Pb6HgZnS8 [P2/m, monoclinic] by PBE → enthalpy of formation -0.5 eV/atom
ordered Sn0.2Si0.8C [I-4m2, tetragonal] by MACE-MPA-0+D3(BJ) (machine-learned potential) → enthalpy of formation -0.1 eV/atom
Ag2CuSn3 [P63/mmc] by PBEsol → enthalpy of formation 0.0 eV/atom
Pb2SnGeS4, sheet by PET-OMat-S (machine-learned potential) → enthalpy of formation -0.4 eV/atom
Ge4C [C2/m, monoclinic] by PBE → enthalpy of formation 0.4 eV/atom
Pd2GeSi [C222] by PBEsol → enthalpy of formation -0.3 eV/atom
KBiHf2O6 [Amm2, orthorhombic] by SevenNet-l3i5 (machine-learned potential) → enthalpy of formation -2.7 eV/atom
RuIrGeSi [P4mm, tetragonal] by PBE → enthalpy of formation -0.3 eV/atom
NbMoSe2Te2 [P-6m2, hexagonal] by SCAN (remark: doubtful: it includes the strain energy of another functional's geometry) → enthalpy of formation -0.5 eV/atom
SnSi3C2Ge2 [P3m1] by LDA → enthalpy of formation 0.4 eV/atom
AuAsS [Pnma, orthorhombic] by r2SCAN (remark: doubtful: it includes the strain energy of another functional's geometry) → enthalpy of formation 0.0 eV/atom
MgCu3O4 [Amm2] by PBEsol → enthalpy of formation -1.0 eV/atom
Sr2RuSnO6 [I4/m] by r2SCAN (remark: doubtful: it includes the strain energy of another functional's geometry) → enthalpy of formation -2.2 eV/atom
W3Ta4 [R-3m, rhombohedral] by PET-OMat-S (machine-learned potential) → enthalpy of formation 0.3 eV/atom
AgAlSn2O6 [P4/mmm] by PBEsol (remark: doubtful: it includes the strain energy of another functional's geometry) → enthalpy of formation -1.0 eV/atom
Zr2Nb2Si3Ge [Pm, monoclinic] by optB88-vdW (remark: doubtful: it includes the strain energy of another functional's geometry) → enthalpy of formation -0.3 eV/atom
CuO [Cmce, orthorhombic] by SevenNet-0 (machine-learned potential) (remark: doubtful: it includes the strain energy of another functional's geometry) → enthalpy of formation -0.5 eV/atom; vs lab value: CuO (tenorite, C2/c): formation enthalpy = -157.3 kJ/mol (298 K)
BaCaHf2O6 [P4mm, tetragonal] by PBE (remark: doubtful) → enthalpy of formation -3.3 eV/atom
PtPdSTe [R3m, rhombohedral] by r2SCAN+rVV10 (remark: doubtful: it includes the strain energy of another functional's geometry) → enthalpy of formation -0.2 eV/atom
In6Se7 [P21/m] by r2SCAN → enthalpy of formation -0.6 eV/atom
ordered Al0.5In0.5N [Amm2, orthorhombic] by PBE+D4 (remark: doubtful: it includes the strain energy of another functional's geometry) → enthalpy of formation -0.3 eV/atom
Co2GeSi [P4/mmm] by PBE (remark: doubtful: it includes the strain energy of another functional's geometry) → enthalpy of formation -0.2 eV/atom
TaWS4 [P-6m2, hexagonal] by LDA (remark: doubtful: it includes the strain energy of another functional's geometry) → enthalpy of formation -1.1 eV/atom
Pd2Ge [Pnma] by PET-OMat-S (machine-learned potential) (remark: doubtful: it relaxed to a cell whose proportions differ from the given one's by over 8%) → enthalpy of formation -0.5 eV/atom
ordered Ga0.5Al0.5N [R3m, rhombohedral] by LDA → enthalpy of formation -0.6 eV/atom
ScYN2 [P4/mmm, tetragonal] by LDA → enthalpy of formation -2.2 eV/atom
hexagonal Ni2In [P6_3/mmc, hexagonal] by r2SCAN → enthalpy of formation 0.0 eV/atom
SnGeSb4Te8 [P2/m, monoclinic] by PBE → enthalpy of formation 0.0 eV/atom
Li5ZrP3 [C2/c, monoclinic] by PET-OMat-S (machine-learned potential) → enthalpy of formation -0.8 eV/atom
Ga2AlP3 [P6_3mc, hexagonal] by r2SCAN (remark: doubtful: it includes the strain energy of another functional's geometry) → enthalpy of formation -0.6 eV/atom
YGa2AlN4 [I-4m2, tetragonal] by LDA (remark: doubtful: it includes the strain energy of another functional's geometry) → enthalpy of formation -0.9 eV/atom
Cs2HgTe [Fm-3m] by r2SCAN → enthalpy of formation -0.9 eV/atom